## amorphous SiO2 with 4.1 OH/nm², reaction [C4H9O3P]H* + HfCl4 → [C4H9O3P]HfCl3* + HCl at a full inhibitor layer of butylphosphonic acid (bound by BuPO3H2 + OH* → PC4H10O3* + H2O; 3.4 per nm²), 1.45 nm² cell, gas at 10 Pa
transition-state theory on HSE06-D3(BJ)//r²SCAN+rVV10 results
remark: not checked against measurements; a chelated product may be lower; one patch of a glass that a learned potential made; the separated products may be too high; the slab has a lower form; with estimated vibrations
Arrhenius-form activation energy for release of the gaseous product from the surface at 250 °C: 0.33 eV
log10(k_des/s⁻¹) of the gaseous product at 250 °C: 12.2

## the reaction CH3C(N)NH2* → CH3C(N)NH* + H* on Al/Co-terminated CoAl(110)
harmonic transition-state theory on r²SCAN+rVV10//rev-vdW-DF2 results
remark: the same calculation in rev-vdW-DF2 missed its lab check on barriers; the slab's lower magnetic state isn't used
decadic logarithm of the forward rate coefficient in s⁻¹ at 200 °C: 4.1
decadic logarithm of the forward rate coefficient in s⁻¹ at 300 °C: 5.7
decadic logarithm of the forward rate coefficient in s⁻¹ at 400 °C: 6.9
log10 of the backward rate constant in site⁻¹ s⁻¹ at 300 °C and unit coverages: 0.1

## Al (space group Fm-3m), Cu-H pair (Cu on Al's site and interstitial H), 108-site supercell, 1.80 Å apart, sharing no host neighbours, H beside 3 Al
PBEsol on rescaled r²SCAN geometries results
remark: not checked against measurements; takes r2SCAN's k-mesh correction, which is too large for this functional
binding energy of the complex (positive if association is favoured): 0.070 eV

## amorphous In-Ga oxide (In:Ga = 3:1), O atom (bonded to 2 In and 1 Ga; to 3 In and 1 Ga without the defect; 3.85 Å from the defect) at interstitial H (charge +1; as a hydroxyl; nearest metals In at 2.5 Å, In at 2.7 Å, In at 2.7 Å, In at 2.9 Å and In at 3.0 Å)
r2SCAN meta-GGA results
remark: such values missed their lab check; a learned potential made the glass; includes a lasting rearrangement of the glass
¹⁷O QCC (C_Q): 5.30 MHz
electric field gradient asymmetry parameter: 0.46

## RhCl(CO)2* → RhCl(CO)* + CO* on Rh(211)
rev-vdW-DF2 results
remark: it probably has a faster way to split
breaking Rh-C bond distance at the TS: 2.33 Å
ν_imag of the transition state (magnitude, slab frozen): 160 cm-1
net Bader charge of the adsorbate at the transition state: -0.57 e
ZPE difference between transition state and initial state: -0.01 eV

## gaseous CH2Br2⁻, doublet, in loosely held pieces, anion of: dibromomethane
ωB97X-D3(BJ) results
minimum Br atomic spin population (Hirshfeld): 0.00
highest Hirshfeld atomic spin density on any Br atom: 0.16

## gas-phase ion-pair formation e⁻ + HfCl(NMe2)3 → Hf(NMe2)3⁺ + Cl⁻ + e⁻
ωB97M-V//ωB97X-D3(BJ) results
remark: not checked against measurements
Eth (thermochemical, 0 K): 7.38 eV

## initially clean Si(100)-p(2×2) with buckled dimers after adsorption of 5.1 HCl molecules per nm², 1.18 nm² cell
RPBE//r²SCAN+rVV10 results
remark: a rebuilt layer, which a real surface needn't reach; r2SCAN+rVV10 missed its lab check on level shifts
vacuum-level shift ΔE_vac from the unmodified surface, with the slab-interior potential as reference: 0.49 eV

## 4H-SiC, Ba_Si defect, on the 2a site with 4 C neighbours at a mean 1.88 Å, with the pure elements as reservoirs
r²SCAN with HSE06 band edges results
remark: not converged with the cell's size; not checked against measurements
formation energy for EF in the middle of the band gap: 9.15 eV
ground-state defect charge for EF − EV = Eg/2: 0.00 e

## vacuum-separated Hf0.5Zr0.5O2 (011) slab containing 8 cation planes and constructed from the non-centrosymmetric orthorhombic structure (space group Pca2_1), polar axis c, Hf and Zr in alternate planes, with 1 × (OH⁻ added on the positive face and H⁺ added on the negative face) per 37 Å² cell
LDA on r²SCAN+rVV10 geometries results
remark: not checked against measurements
specific surface energy (mean of both faces, relative to the crystal and free H2O at 0 K): 1.25 J/m²
energy with respect to the bulk monoclinic (P21/c) phase and isolated H2O at 0 K: 408.2 meV per cation
relative energy of the parent bulk polymorph, referenced to bulk monoclinic P21/c: 43.3 meV per cation

## gaseous WF5(OH)⁻, doublet, anion of: pentafluoro(hydroxo)tungsten
ωB97X-D3(BJ) results
center-to-ligand d_min(W–F): 1.876 Å
longest W–F distance from the central atom to a ligand: 1.939 Å
distance between W and O: 1.937 Å
smallest ∠(F–W–F): 87 degrees
largest ∠F–W–F: 178 degrees
smallest fluorine–tungsten–oxygen angle: 87 degrees

## Mo(C6H6)2 + O2 + H2 thermal ALD of Mo on an Mo(110) substrate, reactants dosed in the order listed, doses: 10 Pa for 2 s then 100 Pa for 10 s then 100 Pa for 10 s, with 5 s purges
a mean-field microkinetic model on r²SCAN+rVV10//rev-vdW-DF2 (worse than guessing on published processes) results
remark: this model missed its lab check; the model has no sink for the precursor's carbon, so any that stays limits growth; saturation is unsure, as dense layers rebuild the surface; unlimited, CVD-like growth from an endless supply of gas, with solid MoC favoured
net GPC (Mo, 300 °C): 640 atoms/nm²